DFT results

Crystal & Space group & Case & Method & Result \\
\hline
ZnSnAs$_2$ & R3m & tellurium incorporated on the arsenic sublattice (Te$_\text{As}$) (next to 1 Sn and 3 Zn), 1 in 14 & DFT (PBEsol) & ΔE$_{sub}$ -0.04 eV \\
ScVGe$_2$ & Pmn2$_1$ & - & DFT (PBE) & ΔE$_f$ -0.45 eV atom⁻¹ \\
AuCd & R$\bar{3}$m & (11$\bar{2}$0) slab, 6.0 Å film & DFT (PBEsol) & E$_{vac}$ − E$_F$ 4.28 eV \\
Mg$_6$SiSn$_2$ & Immm & - & DFT (PBEsol) & compression modulus 47 GPa \\